Computed values

Compound  Symmetry  System  Functional  Result
PdSiBr₇  P1̄  non-spin-polarized  r2SCAN+rVV10  mass density 4.16 g/cm3; energy of cohesion 2.79 eV per atom; DOS at EF 0.717 per eV per atom
ZrIn₂I₆  P4/mnc  -  r2SCAN+rVV10  mass density 5.13 g/cm3; energy relative to the most stable decomposition products 30 meV atom⁻¹; energy of cohesion 3.03 eV per atom